C<sub>4</sub>H<sub>12</sub>Ag<sub>2</sub>N<sub>4</sub>O<sub>8</sub>Pt in P2<sub>1</sub>/c, at 1.5 gigapascals
functional: rVV10
remark: doubtful
harmonic mean of the directional hole effective masses: 0.873 mₑ

Zr<sub>2</sub>FeAl<sub>3</sub> in R-3m, parallel spin alignment
functional: r²SCAN
average DOS within approximately ±0.4 eV of the Fermi level: 0.711 states/eV per atom
spin polarisation in the vicinity of the Fermi level: 7.03 %
maximum spin magnetic moment on a single atom: 2.576 Bohr magnetons

SrZnF<sub>4</sub> in Cmcm
functional: HSE
computed bandgap: 6.47 eV

V<sub>2</sub>Al<sub>5</sub>Fe in Cmmm, at 10 gigapascals
functional: MS-PBEl
computed bandgap: 0.00 eV

C<sub>4</sub>H<sub>4</sub>N<sub>8</sub> in P2<sub>1</sub>/c
functional: PBEsol+D3(BJ)
m<sub>e</sub>*: 1.73 mₑ

Ti<sub>6</sub>AlPb in P-6m2
functional: WC
computed bandgap: 0.00 eV

AuTlCl<sub>4</sub> in C2/m
functional: DFT-LDA
computed direct band gap: 1.193 eV

TaCuSi in P6<sub>3</sub>/mmc
functional: OFR2
E<sub>form</sub>: -0.21 eV atom⁻¹

SnTiBr6 in Fm-3m
functional: B3LYP
strong-absorption edge at α = 10 × 10⁴ cm⁻¹: 2.975 eV
589 nm reflectivity: 19.15 %
refractive index at 589 nm: 2.557
extinction coefficient k at 589 nm: 0.000
refractive index at 193 nm: 1.036
extinction coefficient k at 193 nm: 0.918

ordered CdS<sub>0.75</sub>Te<sub>0.25</sub> in Cmmm
functional: PET-MAD-S 1.6 (machine-learned potential)
E<sub>form</sub>: -0.61 eV atom⁻¹

Mg<sub>2</sub>Ni<sub>2</sub>Ga<sub>3</sub> in C2/m
functional: GGA-PBEsol
cell volume per atom: 15.2 Å^3/atom

CaMgC<sub>2</sub>N<sub>4</sub> in R-3m
functional: r²SCAN
bulk modulus: 89 GPa

V3Se2Te4 in P3m1
functional: MS0
average DOS within approximately ±0.2 eV of the Fermi level: 0.261 states/eV per atom
spin polarisation in the vicinity of the Fermi level: 43.57 %
maximum spin magnetic moment on a single atom: 1.306 Bohr magnetons

Ru<sub>4</sub>CuAl<sub>5</sub> in P4/mmm, -1.5% strain applied along the [100] axis
functional: r²SCAN
computed bandgap: 0.00 eV

TaMoCo<sub>2</sub> in P2<sub>1</sub>/m
functional: MACE-MPA-0 (machine-learned potential)
G<sub>VRH</sub>: 72.55 GPa
E<sub>VRH</sub>: 197.7 GPa
Voigt-Reuss-Hill Poisson ratio ν<sub>VRH</sub>: 0.362
speed of sound (longitudinal, polycrystalline): 5.250 km/s
transverse elastic wave velocity in the polycrystal: 2.439 km/s
Debye characteristic temperature from elastic data: 344.0 K

SrGeF in R-3m, under +2.25% shear between [1-100] and [11-20]
functional: r²SCAN
harmonic mean of the directional hole effective masses: 0.843 mₑ
strain energy per atom: 1.238 meV atom⁻¹
τ: 0.845 GPa